Simulation summary

Q: What does optB88-vdW//rev-vdW-DF2 give for the reaction Al(CH3CH(CH2)CH3)3(g) + Co(CH2CHCH2)(CO)3(g) → CoAl(s) + 3 CH3C(CH2)CH3(g) + 3/2 C2H2(g) + 3 CO(g) + 5/2 H2(g) (remark: this method missed its lab check, putting depositions too far uphill)?
A: The electronic energy of reaction is 6.81 eV, the free energy of reaction, ΔG$_r$, at 200 °C and a partial pressure of 1 bar for each gas is 0.44 eV, the free energy of reaction, ΔG$_r$, at 300 °C and a partial pressure of 1 bar for each gas is -0.69 eV and the free energy of reaction, ΔG$_r$, at 400 °C and a partial pressure of 1 bar for each gas is -1.83 eV.

Task: estimate the transition-state theory on ωB97M-V//r²SCAN+rVV10 result for the reaction O-H* + SiMe3(OMe) → O-SiMe2(OMe)* + CH4 (first ligand exchange) on α-cristobalite SiO$_2$(101) surface with a single-silanol density of 4.9 nm⁻² (A = 1.63 nm² per surface cell) (remark: r2SCAN+rVV10 missed its lab check on barriers).
Answer: log10 of the rate constant in s⁻¹ from the adsorbed state at 100 °C -15.1, log10 of the rate constant in s⁻¹ from the adsorbed state at 200 °C -9.4, log10 of the rate constant in s⁻¹ from the adsorbed state at 300 °C -5.7 and log10 of the rate constant in s⁻¹ from the adsorbed state at 400 °C -3.1

Task: estimate the HSE result for Ru on Zr's site in monoclinic ZrO2 [P21/c] (net spin 3 μB at charge +1 and 2 μB at charge 0) (remark: such values missed their lab check).
Answer: energy released on relaxing charge state +1 from the equilibrium geometry of charge state 0 to its own 0.81 eV, HR factor, q = +1, starting at the q = 0 geometry 15, effective phonon frequency ħΩ for charge state +1 in the +1/0 configuration coordinate diagram 45 meV, energy released on relaxing charge state 0 from the equilibrium geometry of charge state +1 to its own 0.85 eV, HR factor, q = 0, starting at the q = +1 geometry 16 and effective phonon frequency ħΩ for charge state 0 in the +1/0 configuration coordinate diagram 46 meV

Q: What does PBEsol on rescaled r²SCAN geometries give for O bound to the Ta vacancy in TaN [P-6m2] (vacancy creation plus O insertion beside 2 Ta and 4 N, H$_2$O dissociating to supply O and give off H$_2$, removed Ta at the pure element's chemical potential) (remark: not checked against measurements)?
A: The heat of solution without zero-point correction is 5.45 eV and the solution energy including r2SCAN zero-point energy is 5.27 eV.

Q: What does rev-vdW-DF2 give for atomic Cl on the Al-terminated RuAl(100) surface (1.4 Cl atoms/nm², most stable site) (remark: this method missed its lab check on pure metals)?
A: The adsorption energy (Cl taken from gaseous HCl minus ½ H2, negative if exothermic) is -1.99 eV.

Task: estimate the HSE result for Ge on Ga's site next to interstitial H in wurtzite GaN [P63mc] (in its lowest form at each charge) (remark: not checked against measurements).
Answer: defect relaxation volume for q = 0 1.8 Å^3, slope of the defect formation energy versus biaxial strain in the (001) plane (tensile positive) for charge state 0 -2 meV/%, lowest slope of formation energy vs. tensile strain among defect orientations, uniaxial stress along [100], charge 0 -16 meV/% and rate of change of the formation energy with uniaxial-stress tensile strain along [100], q = 0, highest value over orientations 7 meV/%

Task: estimate the transition-state theory on r²SCAN+rVV10 result for the reaction Mo(PhEt)2 → Mo(PhEt)* + PhEt* (Mo(PhEt)2 = bis(ethylbenzene)molybdenum) at a full inhibitor layer of aniline (bound by aniline → C6H6N* + ½ H2; 2.6 per nm²) on bare Mo(110) surface (supercell area 1.54 nm², p$_{gas}$ = 10 Pa) (remark: not checked against measurements; from a constrained structure, not a true saddle; its electronic state is in doubt; the inhibitors move aside, over an unknown barrier; with estimated vibrations).
Answer: log10 of the frequency factor for reaction of the adsorbed molecule in s⁻¹ at 250 °C 13.7 and log10 k$_{fwd}$ (k$_{fwd}$ in s⁻¹, adsorbed reactant) at 250 °C -47.7

Q: What does GGA-PBEsol give for a single Co adatom on a 1-ML pseudomorphic Al overlayer on Ru(0001) (remark: the same calculation in r2SCAN+rVV10 missed its lab check on metal adatoms; functionals disagree on its spin; the added element's arrangement is assumed)?
A: The E$_{ads}$ (vs. isolated atom, negative = bound) is -4.369 eV.

Task: estimate the r²SCAN+rVV10 result for Ga-substituted Al$_{0.67}$Sc$_{0.33}$N in the rocksalt structure (Ga cation-site fraction 16.7%) (fully relaxed Al$_{24}$Sc$_{16}$Ga$_8$N$_{48}$ supercell, one special quasi-random structure).
Answer: volume/cation 19.04 Å^3

Q: What does RPBE on rev-vdW-DF2 geometries give for lone Ru atom on a substrate-free pristine 1H-NbS$_2$ single layer (remark: the same calculation in r2SCAN+rVV10 missed its lab check)?
A: The E$_{sheet}$ + E$_{free}$ atom − E$_{sheet}$+atom at the most stable site is 5.30 eV and the E$_{TS}$ − E$_{free}$ atom for penetration through the sheet is -2.33 eV.

Task: estimate the r²SCAN+rVV10//rev-vdW-DF2 result for the reaction Al(hfac)I2* → AlI2* + hfac* on Al-terminated θ-CuAl2(001) (hfac: hexafluoroacetylacetonate) (remark: the same calculation in rev-vdW-DF2 missed its lab check).
Answer: transition-state energy referenced to the vapour-phase reactant -2.26 eV

Q: What does LDA give for TiO$_2$ (rutile) ((110) film clamped to the lattice of IrO2, space group Cmm2, the ideal rutile cell's axes a ≤ b) (remark: the same calculation in r2SCAN+rVV10 missed its lab check; the cell is polar, so this may be a frozen ferroelectric's response; r2SCAN+rVV10 missed a lab check of how strain shifts anatase's soft mode; undoped rutile TiO2 comes out much too soft)?
A: The polar soft-mode frequency ω$_{SM}$ along a is 168 cm^-1, the polar soft-mode frequency ω$_{SM}$ along b is 168 cm^-1, the soft-mode frequency along the c axis is 254 cm^-1, the a-axis soft-mode contribution normalized to the a-axis ionic dielectric constant is 0.45, the soft-mode dielectric strength normalised to the sum over all polar phonons (E ∥ b) is 0.45 and the soft-mode dielectric strength normalised to the sum over all polar phonons (E ∥ c) is 0.93.

Task: estimate the HSE result for interstitial Fe in zincblende BP [F-43m] (remark: a lower state may be missing; less sure for a partly filled d or f shell; this method missed its lab check).
Answer: (+1/0) CTL above the VBM 0.61 eV and (+1/0) CTL below the CBM 1.35 eV

Q: What does GGA-PBEsol give for the Cl_Ti substitutional defect at the (113) twin boundary in C54-type TiSi$_2$ (Γ = 1/0.72 atoms/nm², orthorhombic axes labelled so that a < b < c) (remark: not checked against measurements; a lower, rearranged form isn't counted; the fracture surfaces are metastable)?
A: The Rice-Wang ΔW$_{sep}$ per solute, no solute migration to a better surface site after cleavage (< 0 embrittling) is -2.12 eV.

Task: estimate the r²SCAN with spin–orbit coupling result for LuNiGa4 [Cmcm] (r2SCAN structure, axes a < c < b).
Answer: ballistic conductance per unit area across the (001) plane 0.497 ×10¹⁵ S/m², ballistic conductance per unit area across the (100) plane 0.567 ×10¹⁵ S/m², ballistic conductance per unit area across the (010) plane 0.353 ×10¹⁵ S/m², ballistic conductance per unit area across the (110) plane 0.555 ×10¹⁵ S/m², ballistic conductance per unit area across the (101) plane 0.546 ×10¹⁵ S/m² and ballistic conductance per unit area across the (011) plane 0.473 ×10¹⁵ S/m²

Q: What does r²SCAN give for an O vacancy with added NH near the interface of amorphous HfO2 on amorphous In3GaZn2O8 (0.5 Å into the amorphous In3GaZn2O8 from interface 1) (remark: one site in one model; not checked against measurements)?
A: The NH-radical binding energy (bound if >0), q = 0 before and after binding is 4.64 eV and the energy needed to detach the bound NH as a free radical when the Fermi level lies at the conduction band minimum (CBM) of amorphous In$_3$GaZn$_2$O$_8$ is 4.64 eV.

Q: What does transition-state theory on PBE0-D3(BJ) with Lindemann falloff give for the gas-phase reaction CH3CH(OH)CH2NCH2 → CH3CHCHNCH2 + H2O (remark: the same calculation in ωB97M-V missed its lab check on main-group rates)?
A: The log10 of the rate constant in s⁻¹ at 300 °C in 100 Pa of N$_2$ is -9.2.

Task: estimate the r²SCAN ΔSCF result for a Ga atom (neighbours O at 1.82, 1.84, 1.89 and 1.91 Å; nearest metal Ga at 3.24 Å; 2.31 Å from the defect) at interstitial H (charge +1; as a hydroxyl; nearest metals Ga at 2.2 Å, Ga at 2.3 Å, Ga at 2.6 Å, Ga at 2.8 Å and Ga at 3.4 Å) in amorphous Ga-Zn oxide (Ga:Zn = 2:1) (remark: not checked against measurements; a learned potential made the glass; without the cell's charged background, about 0.2 eV higher per unit of positive charge).
Answer: Ga 2p BE shift vs. mean Ga BE of the defect-free film 0.06 eV

Task: estimate the r²SCAN+rVV10//rev-vdW-DF2 result for the reaction Ti(NH2)CpCl2* → Ti(NH2)CpCl* + Cl* on N/Ti-terminated TiN(100) (remark: this method puts whole depositions too far uphill).
Answer: reaction energy relative to isolated adsorbed species, without coadsorbate interactions -0.21 eV

Q: What does r²SCAN on r²SCAN+rVV10 geometries give for a C atom (in C3H9Si; bonded to 3 H and Si; one of 3 alike) of the adsorbed product of the step SiMe3(NMe2) → SiMe3* + NMe2* on pristine Cu(100) (adsorbed at an areal density of 0.99/nm²) (remark: the product may have lower forms)?
A: The ground-state Bader charge of C is -0.76 e, the final-state partial charge on C from Bader analysis, including the charge of the core hole is -1.39 e, the core-hole-induced increase in the adsorbate's Bader electron count (overestimates CT) is 0.55 and the full span of initial-state C 1s XPS shifts within the set of like atoms (highest − lowest) is 0.12 eV.

Task: estimate the r²SCAN+rVV10 result for Br$_2$ adsorbed on the clean anatase TiO$_2$(101) surface (adsorbed without dissociation, 0.86/nm²) (remark: not checked against measurements).
Answer: ΔE$_{ads}$ (negative means binding) -0.52 eV

Q: What does HSE give for Ga on As's site near the interface of pseudomorphic Al0.25Ga0.75As on GaAs(001) (4.9 Å from interface 1 on the Al$_{0.25}$Ga$_{0.75}$As side, at a site with 1 Al and 3 Ga nearest neighbours) (remark: one site in one model; this method missed its lab check)?
A: The Franck–Condon (vertical) charge transition level, 0 → -1, above the GaAs valence band edge is 0.65 eV, the Franck-Condon relaxation energy in charge state -1 after the vertical transition from 0 is 0.26 eV, the Franck–Condon (vertical) charge transition level, -1 → 0, above the GaAs valence band edge is 0.20 eV, the Franck-Condon relaxation energy in charge state 0 after the vertical transition from -1 is 0.19 eV and the offset ΔQ of the potential energy minima in the configuration coordinate diagram, 0/-1 is 3.3 amu^½ Å.

Task: estimate the transition-state theory on optB88-vdW//r²SCAN+rVV10 result for the reaction Mo(NtBu)2(NMe2)2 → Mo(NtBu)2(NMe2)* + NMe2* (Mo(NtBu)2(NMe2)2 = bis(tert-butylimido)bis(dimethylamido)molybdenum) at a full inhibitor layer of butanal (bound by butanal → C4H7O* + ½ H2; 4.0 per nm²), less one molecule per cell, on bare W(110) surface (supercell area 1.48 nm², p$_{gas}$ = 10 Pa) (remark: not checked against measurements; the inhibitors move aside, over an unknown barrier; the product can fall back, so it assumes a further step that takes 1 s; with estimated vibrations).
Answer: log10 of the net turnover frequency in s⁻¹ at 150 °C, neglecting competing reactions -13.7, log10 of the net turnover frequency in s⁻¹ at 250 °C, neglecting competing reactions -12.6 and log10 of the net turnover frequency in s⁻¹ at 350 °C, neglecting competing reactions -13.5

Task: estimate the HSE result for a stack of Al2O3 on Al0.25Ga0.75N(0001) (IF2, Al$_{0.25}$Ga$_{0.75}$N(000-1) N-face/Al$_2$O$_3$) (remark: one small model of the interface; this method missed its lab check).
Answer: VBM difference, Al$_{0.25}$Ga$_{0.75}$N minus amorphous Al$_2$O$_3$ 1.03 eV and CBO, CBM of a-Al$_2$O$_3$ minus CBM of Al$_{0.25}$Ga$_{0.75}$N 0.70 eV